First-principles data

* gaseous Mg(NH2)(NHtBu)⁺, doublet, cation of: amido(tert-butylamido)magnesium: ωB97X-D3(BJ) Hirshfeld charge on Mg 0.76 e, Hirshfeld charge on the NH2 ligand -0.29 e, q_Hirshfeld(NHC(CH3)3) 0.53 e, Hirshfeld ρ_s(Mg) 0.03, Hirshfeld-integrated spin density on the amide (NH2) ligand 0.01, tert-butylamido ligand spin population (Hirshfeld) 0.96
* gaseous MgCp(iPr), name: (cyclopentadienyl)(isopropyl)magnesium: ωB97X-D3(BJ) Hirshfeld charge on Mg 0.53 e, Hirshfeld partial charge on the cyclopentadienyl (Cp) ligand -0.21 e, Hirshfeld partial charge of the i-Pr group -0.31 e